Computed values

## ZrTi4N (C2/c), Mo in dilute solid solution
r2SCAN results
molybdenum heat of solution: 0.43 eV
enthalpy of solution of Mo at saturation: 0.70 eV
relaxation volume of the Mo solute: -7.6 Å3

## K2AgAs (Cmcm), elements: metals
r2SCANh results
lowest formation energy of an AB + BA antisite defect pair: 1.84 eV

## Zr4GaN2 (Cmcm), (130) slab
the study of adsorption in HSE06+D4 (starting from r2SCAN's structures) results
HSE06-D4 Ead of O: -3.21 eV

## P4O3S6 (P21/m), Se on P's site
the study of a defect in HSE06 (with r2SCAN+rVV10's lattice and size correction) results
HSE06 donor charge transition level below the conduction band minimum: 3.03 eV
defect acceptor charge transition level (CTL) relative to EV from the HSE06 hybrid functional: 2.13 eV
deepest defect transition level measured from the nearer of the VBM and CBM (HSE06): 2.07 eV

## Ni2InSbO6 (R3)
r2SCAN+U results
calculated density: 6.73 g/cm3
energy relative to competing phases: 3 meV per atom

## Sr3BiN (Pm-3m), (110) slab
r2SCAN results
surface formation energy: 0.74 J m-2

## ScWOs (Imma)
r2SCAN+rVV10 results
calculated density: 13.43 g/cm3
energy relative to competing phases: 51 meV per atom
atomisation energy per atom: 7.31 eV atom⁻¹
DOS at the Fermi level: 0.74 per eV per atom

## NaCaBi2 (P4/mmm), (311) slab
r2SCAN results
surface formation energy: 0.43 J m-2

## BaSn3O4 (P-62c)
r2SCAN results
total magnetic moment per atom: 0.00 μ_B/atom

## ErTa2N4 (Pnma)
r2SCAN results
formation energy per atom: -1.52 eV atom⁻¹

## Cu2SiTe3 (Cc), point defect Li_i
the study of a defect (r2SCAN+rVV10, against HSE06's band edges) results
ΔHf of the defect at EF = E_VBM + Eg/2 in its most favorable growth limit: 1.02 eV
interstitial E_f at EF = Eg/2 (elemental chemical potential): -0.75 eV

## wurtz-stannite Li2CdGeO4
DD-r2SCANH with spin-orbit coupling results
calculated energy gap: 5.71 eV